Simulation summary

| compound | space group | case | experiment | theory | calculated band gap [eV] |
|---|---|---|---|---|---|
| Ag$_2$HgSnS$_4$ | I$\bar{4}$2m | +1% uniaxial strain along [001], other dimensions held | unstrained Ag2HgSnS4 (orthorhombic): band gap 1.38 eV (298 K) | HISS | 1.55 |